First-principles data

low-cristobalite SiO2(101) (single-silanol coverage: 4.9 nm⁻²), band of the C-C stretch of CH bonded to two C and Hf (the lower in wavenumber of 2 such; 2 modes per cell) at the reacting site after the step O-H* + HfCp2Me2 → O-Hf(C5H5)2Me* + CH4, computational cell 1.6 nm² in area
functional: DFT (PBEsol)
remark: such values missed their lab check in r2SCAN+rVV10; the product may have lower forms
harmonic vibrational frequency (intensity-weighted average): 1139 1/cm